compound & theory & energy change from the start [eV] \\
\hline
Si: silicon with 4 C added, structure aa2eb8 & r2SCAN & 1.12 \\